[MACE-MPA-0 (machine-learned potential)] Ba2Pd6GaAs [R-3m], -1.5% uniaxial strain along [0001], other dimensions held: E_strained − E_unstrained = 1.277 meV/atom, uniaxial stress σ (positive in tension) = -1.222 GPa
[PET-OMat-S (machine-learned potential)] MnAlB [C2/m], +1.2% biaxial strain in the (001) plane: E_strained − E_unstrained = 2.443 meV/atom, avg. in-plane stress (+ = tension) = 3.121 GPa
[LAK] 4H-Ge [P63/mmc], +2% uniaxial strain along [0001]: E_strained − E_unstrained = 4.322 meV/atom, uniaxial stress σ (positive in tension) = 2.740 GPa
[rev-vdW-DF2] SbAs5S3Se6 [Cm], +3% uniaxial strain along [100], other dimensions held: E_strained − E_unstrained = 5.957 meV/atom, uniaxial stress σ (positive in tension) = 2.446 GPa